Simulation summary

BN (space group F-43m), O on N's site next to O on N's site, charge 0, atom: B with 1 O at 1.49 Å, 2 N at 1.58 Å and 1 B at 1.72 Å, 1.5 Å from the defect / HSE06 ΔSCF on r2SCAN geometries (remark: such values missed their lab check, which had only other elements) / B 1s core-level shift relative to the perfect crystal -1.28 eV
Si, B<sub>Si</sub>–As<sub>Si</sub> complex, charge 0, atom: B with 3 Si at 2.09 Å and 1 As at 2.19 Å, part of the defect / r2SCAN ΔSCF (remark: such values missed their lab check, which had only other elements; one k-point can split like atoms by about 0.3 eV) / B 1s XPS chemical shift vs. B on the Si site (q = -1) 0.96 eV / initial-state component of the B 1s XPS chemical shift, referenced to boron substituting for silicon in the -1 charge state 0.98 eV / B 1s XPS shift due to final-state effects (referenced to boron substituting for silicon in the -1 charge state) -0.02 eV